Task: estimate the optB88-vdW//rev-vdW-DF2 result for WCl$_6$_ad on the Si termination of tetragonal WSi$_2$(112) already bearing H adatoms at an areal density of 7.2 nm⁻² (cell cross-section 1.24 nm^2) (remark: the same calculation in rev-vdW-DF2 missed its lab check on clean surfaces; the layer rearranges into a higher form than its reference, and a lower one may exist; a ligand has nearly left the adsorbed molecule).
Answer: adsorption energy (negative if bound) -1.97 eV

Task: estimate the HSE06 on r2SCAN geometries result for an O atom (bonded to 4 In; to 3 In without the defect; 3.93 Å from the defect) at an O vacancy (charge +2; the missing O was bonded to 3 In; nearest metals In at 2.3 Å, In at 2.4 Å, In at 2.8 Å, In at 3.6 Å and In at 3.6 Å) in a-In–Ga–Zn–O with cation ratio In:Ga:Zn = 4:1:1 (remark: such values missed their lab check; a learned potential made the glass; includes a lasting rearrangement of the glass).
Answer: quadrupole coupling C_Q of ¹⁷O -1.44 MHz

Task: estimate the PBEsol result for HfO$_2$ in the antipolar Pbca structure, dual-substituted on the cation sublattice with 6.25% Al and 6.25% Nb (epitaxially strained to the (001) plane of the polar phase at +2% biaxial strain, in its own lowest-energy orientation, single Hf$_{28}$Al$_2$Nb$_2$O$_{64}$ SQS) (remark: not checked against measurements).
Answer: energy relative to the monoclinic film 94.6 meV per formula unit

Q: What does HSE06 give for interstitial H in BN (F-43m) (net spin 1 μB at charge 0 and 0 μB at charge -1, in a metastable form at charge 0) (remark: from an extrapolated curve; such barriers missed their lab check, and real ones can be far lower)?
A: The classical capture barrier from the configuration-coordinate curves (hole capture at charge -1) is 1.25 eV.